Calculated properties

Rb4SSe (P4/mmm), (001)-plane biaxial strain: +0.5% by r²SCAN -> a 5.617 Å, length of lattice vector c 7.890 Å, volumetric mass density 3.021 g/cc, ⟨dNN⟩ 3.411 Å, d_min(Rb–first shell) 3.401 Å, largest Rb–ligand distance in the first coordination shell 4.054 Å
Cs2ScCl5 (P4/mmm) by r²SCAN -> a 7.521 Å, length of lattice vector c 5.045 Å, volumetric mass density 2.840 g/cc, ⟨dNN⟩ 2.776 Å
wurtzite ZnO by r²SCAN -> a 3.235 Å, length of lattice vector c 5.211 Å, volumetric mass density 5.721 g/cc, ⟨dNN⟩ 1.970 Å, mean interatomic distance between zinc and its 4 nearest neighbouring atoms 1.972 Å; vs measured: a = 3.25, c = 5.21 Å, density = 5606 kg/m³ (hexagonal, 293 K)
Ca2SnO4 (P21/m), at a pressure of 4 GPa by r²SCAN -> a 5.879 Å, cell length b 5.828 Å, length of lattice vector c 6.389 Å, volumetric mass density 4.194 g/cc, ⟨dNN⟩ 2.030 Å, mean Ca-site bond distance (CN = 6) 2.397 Å
CaPbTi2O6 (Pmm2) by r²SCAN -> a 3.736 Å, cell length b 7.581 Å, volumetric mass density 5.619 g/cc, ⟨dNN⟩ 1.960 Å
HfSe2 (R-3m), at 2 GPa by r2SCAN+D3(BJ) -> a 3.711 Å, length of lattice vector c 18.36 Å, volumetric mass density 7.654 g/cc, ⟨dNN⟩ 2.649 Å, d_min(Hf–first shell) 2.649 Å, largest Hf–ligand distance in the first coordination shell 2.649 Å; vs measured: HfSe2 (P-3m1) at ambient pressure: density = 7.46 g/cm³
Cs3AgTe (P63/m), uniaxially strained by -0.5% along [0001] by r²SCAN -> a 10.06 Å, length of lattice vector c 5.590 Å, volumetric mass density 4.295 g/cc, ⟨dNN⟩ 3.443 Å, d_min(Cs–first shell) 3.506 Å, largest Cs–ligand distance in the first coordination shell 3.938 Å
NaAuBaTeSe (P2) by r²SCAN -> a 7.707 Å, cell length b 5.181 Å, length of lattice vector c 8.602 Å, volumetric mass density 5.669 g/cc, ⟨dNN⟩ 2.757 Å, conventional-cell β 105.9 degrees